Simulation summary

r²SCAN+rVV10 with PBEsol's Born charges and ε∞ gives the bismuth scandium oxide BiScO$_{3}$ (space group R3c, #161) (remark: not checked against measurements; the cell is polar, so this may be a frozen ferroelectric's response) a static permittivity (at 0 K) of 42. B2GP-PLYP-D3(BJ)//ωB97X-D3(BJ) predicts that gaseous MoCl3Br2⁺ (singlet, cation of: dibromotrichloromolybdenum) (remark: a ground state's spin is unsure) has an electronic energy of the triplet relative to the singlet of 0.76 eV. ωB97X-D3(BJ) predicts that gaseous TeMeBr (name: bromo(methyl)tellurium) has a Te-C distance of 2.119 Å, a Te-Br distance of 2.472 Å and a Br-Te-C angle of 95 degrees. ωB97M-V/SMD//B3LYP-D4 gives the aqueous-phase reaction of HF$_{2}$⁻ with Ge(GeH$_{3}$)F$_{2}$-GeH$_{3}$ (Ge cluster model) that breaks the Ge-Ge bond (3 additional explicit water molecules, 1 M etchant, associative mechanism) (remark: this method missed its lab check; the vibrations don't confirm a saddle; B3LYP-D4 and ωB97M-V disagree, so the saddle may be misplaced; ωB97M-V's barriers for Ge and SiGe are far above those from measured etch rates) a gas-phase electronic part of the Gibbs energy barrier at 25 °C of 20.1 kJ/mol, a continuum solvation part of the Gibbs energy barrier at 25 °C of 53.4 kJ/mol, a zero-point part of the Gibbs energy barrier at 25 °C of 1.1 kJ/mol, a thermal enthalpy part of the Gibbs energy barrier at 25 °C of 1.8 kJ/mol and an entropic (-TΔS) part of the Gibbs energy barrier at 25 °C of 51.4 kJ/mol. r²SCAN-D4//ωB97X-D3(BJ) predicts that gaseous SiOF2 (name: difluorooxosilicon) has an adiabatic ionization energy of 11.48 eV. r²SCAN-D4//PBE0-D3(BJ) gives gaseous Al(CH3CH(CH2)CH3)3 (10 Pa in 100 Pa of N2) (remark: not checked against measurements) a log10 of the equilibrium fraction of formula units that are monomers (100 °C) of 0.0, a log10 of the equilibrium fraction of formula units that are monomers (200 °C) of 0.0, a log10 of the equilibrium fraction of formula units that are monomers (300 °C) of 0.0 and a log10 of the equilibrium fraction of formula units that are monomers (400 °C) of 0.0. a collision-limit estimate on ωB97M(2)//PBE0-D3(BJ) gives the gas-phase reaction YCp2Ph → YCp2 + Ph (remark: not checked against measurements) a log10 of an upper bound on the high-pressure rate constant in s⁻¹ (200 °C) of -19.1, a log10 of an upper bound on the high-pressure rate constant in s⁻¹ (300 °C) of -12.4 and a log10 of an upper bound on the high-pressure rate constant in s⁻¹ (400 °C) of -7.7. PBE0-D3(BJ)//ωB97X-D3(BJ) gives the gas-phase dissociative electron attachment e⁻ + InH2Me → InHMe + H⁻ (remark: not checked against measurements) a thermochemical threshold energy at 0 K of 2.31 eV. RPBE//rev-vdW-DF2 gives the reaction HCOOH* + Br* → HCOO* + HBr* on Mo(110) an activation barrier from the separately adsorbed reactants of 1.47 eV. LAK on r²SCAN geometries gives an O atom (bonded to 4 Zn; 3.15 Å from the defect) at an O vacancy holding one H (charge -1; as H on metal; the missing O was bonded to 1 Ga and 2 Zn; nearest metals Zn at 1.8 Å, Zn at 2.1 Å, Zn at 2.7 Å, Zn at 2.7 Å and Ga at 2.9 Å) in amorphous ternary oxide containing gallium and zinc in a mole ratio of 1 to 5 (remark: such values missed their lab check; a learned potential made the glass; metals trap two of the electrons, and in HSE06 such forms are almost never as stable as charge +1; the sign means little, as η is near 1) a quadrupole coupling C_Q of ¹⁷O of 1.68 MHz. transition-state theory on rev-vdW-DF2//r²SCAN+rVV10 gives the reaction WOCl4 → WOCl3* + Cl* at a full inhibitor layer of butanethiol (bound by BuSH → C4H9* + S* + ½ H2; 2.7 per nm²) on W (110), bare (1.48 nm² slab cell, gas phase at 10 Pa) (remark: not checked against measurements; an unconfirmed saddle; each molecule is taken to wait as the bound ion; the inhibitors move aside, over an unknown barrier; the top may be a constrained point on the way into the layer; with estimated vibrations) a log10 of the reverse rate constant in s⁻¹ (400 °C) of 2.5. harmonic transition-state theory on optB88-vdW//rev-vdW-DF2 gives Co(CO)$_{2}$(NO)(a) → Co(CO)(NO)(a) + CO(a) on the cobalt (0001) surface (remark: the same calculation in rev-vdW-DF2 missed its lab check on barriers; a ligand is bound by another atom than usual) a log10 of the backward rate constant in s⁻¹ (300 °C, per site at unit coverages) of 7.4. r²SCAN+rVV10 gives PCl3 adsorbed on amorphous SiO$_{2}$ with 4.1 OH/nm² (1.45 nm² of surface per supercell) (remark: one patch of a glass that a learned potential made; the slab has a lower form) a shortest distance from the molecule's Cl to the surface's H of 2.61 Å and a net Bader charge of the adsorbed molecule of 0.02 e. PBEsol ΔSCF on r²SCAN+rVV10 geometries gives a C atom (bonded to H, 2 C and Mg; one of 6 alike) of intact adsorbed MgCp2 on clean C54-TiSi$_{2}$(001) (surface coverage 0.64 nm⁻²) (remark: its lab check passed, but had no case like this; the thin slab distorts; the surface is metastable, as it has a lower form; partly dissociated, with a bond stretched by over 18%; a charge-transfer final state, so the main line may lie higher) a core-level C 1s binding energy (from the Fermi level, calibrated to one measured line) of 284.75 eV. r²SCAN gives an O atom (bonded to 1 Ga and 3 Zn; to 2 Ga and 1 Zn without the defect; 2.66 Å from the defect) at an O vacancy (charge +2; the missing O was bonded to 2 Ga and 2 Zn; nearest metals Zn at 1.6 Å, Zn at 2.1 Å, Ga at 2.4 Å, Ga at 2.9 Å and Zn at 3.1 Å) in amorphous Ga-Zn oxide (Ga:Zn = 1:2) (remark: not checked against measurements; a learned potential made the glass; includes a lasting rearrangement of the glass; without the cell's charged background, about 0.2 eV higher per unit of positive charge; with the core hole its sign may differ) an initial-state O 1s binding-energy shift (relative to its element's mean in the defect-free film) of 0.69 eV and an initial-state O 1s binding-energy shift (relative to the same atom without the defect) of 0.39 eV. LAK on r²SCAN geometries predicts that a Ga atom (bonded to 4 O at 1.79 to 1.89 Å) in amorphous ternary oxide containing gallium and zinc in a mole ratio of 1 to 1 (melt-quench model no. 1, without defects) (remark: such values missed their lab check; a learned potential made the glass; the sign means little, as η is near 1) has a quadrupole coupling C_Q of ⁷¹Ga of -19.4 MHz.